Ta3CN2 in No. 12, [100] axis strained by +1%, remaining dimensions unchanged
functional: r2SCAN
remark: doubtful: the cell may not be fully relaxed
shortest distance from Ta to its first shell of neighbours: 2.159 Å
longest distance from Ta to its first shell of neighbours: 2.408 Å